Computed values

crystal, space group, functional, result
Ba3Zn2, #123, r²SCAN, elastic constant (C11) 35.5 GPa; elastic constant (C12) 7.3 GPa; elastic constant (C13) 8.5 GPa; elastic constant (C33) 29.6 GPa; elastic constant (C44) 11.1 GPa; elastic constant (C66) 11.9 GPa
K2MnTe2, #72, r2SCAN+rVV10, elastic constant (C11) 29.9 GPa; elastic constant (C12) 15.8 GPa; elastic constant (C13) 13.4 GPa; elastic constant (C22) 38.0 GPa; elastic constant (C23) 8.0 GPa; elastic constant (C33) 43.9 GPa
Ba3AgBiO6, R-3c, r²SCAN, elastic constant (C11) 134 GPa; elastic constant (C12) 66.5 GPa; elastic constant (C13) 53.2 GPa; elastic constant (C33) 171 GPa; elastic constant (C44) 26.3 GPa; elastic constant (C14) -6.6 GPa
LiRh2Si2, #127, r²SCAN, elastic constant (C11) 260 GPa; elastic constant (C12) 148 GPa; elastic constant (C13) 102 GPa; elastic constant (C33) 410 GPa; elastic constant (C44) 65.8 GPa; elastic constant (C66) 75.2 GPa
Y2Co2Zn, #15, r²SCAN, elastic constant (C44) 31.8 GPa; elastic constant (C55) 37.8 GPa; elastic constant (C66) 33.8 GPa; elastic constant (C15) -17.1 GPa; elastic constant (C25) -0.4 GPa; elastic constant (C35) 1.9 GPa
MgAu5, #12, r²SCAN, elastic constant (C44) 32.8 GPa; elastic constant (C55) 21.0 GPa; elastic constant (C66) 38.0 GPa; elastic constant (C15) 1.7 GPa; elastic constant (C25) -4.5 GPa; elastic constant (C35) -3.7 GPa
Y2Sc3Ni2, C2/m, r²SCAN, elastic constant (C11) 95.1 GPa; elastic constant (C12) 46.5 GPa; elastic constant (C13) 39.4 GPa; elastic constant (C22) 92.3 GPa; elastic constant (C23) 47.9 GPa; elastic constant (C33) 78.8 GPa
PdSnTe3, #12, r2SCAN+rVV10, elastic constant (C44) 17.6 GPa; elastic constant (C55) 7.3 GPa; elastic constant (C66) 8.0 GPa; elastic constant (C15) 1.6 GPa; elastic constant (C25) 0.0 GPa; elastic constant (C35) 1.2 GPa
Ni2AuSn2Sb2, #166, r²SCAN, elastic constant (C11) 137 GPa; elastic constant (C12) 76.7 GPa; elastic constant (C13) 75.3 GPa; elastic constant (C33) 155 GPa; elastic constant (C44) 33.1 GPa; elastic constant (C14) -15.6 GPa
MgNi2Bi4, #63, r2SCAN+rVV10, elastic constant (C11) 104 GPa; elastic constant (C12) 23.5 GPa; elastic constant (C13) 21.8 GPa; elastic constant (C22) 102 GPa; elastic constant (C23) 21.6 GPa; elastic constant (C33) 56.1 GPa
C6H12MgO14P2, #2, r2SCAN+rVV10, elastic constant (C24) -4.2 GPa; elastic constant (C25) -1.8 GPa; elastic constant (C26) 2.9 GPa; elastic constant (C34) -1.4 GPa; elastic constant (C35) -15.9 GPa; elastic constant (C36) -3.5 GPa
K3SnIrCl8, #31, r2SCAN+rVV10, elastic constant (C44) 10.5 GPa; elastic constant (C55) 11.5 GPa; elastic constant (C66) 9.3 GPa